Calculated properties

1. GaPt$_{3}$Y$_{4}$ (space group Pmm2): r2SCAN volume 22.5 Å3/atom
2. Ga$_{2}$Fe$_{6}$C (space group P4/mmm): r2SCAN volume 11.6 Å3/atom
3. CaMgO2 (space group R-3m): r2SCAN volume 11.5 Å3/atom
4. Al<sub>2</sub>BiSb (space group P-4m2, #115): r2SCAN+rVV10 volume 30.5 Å3/atom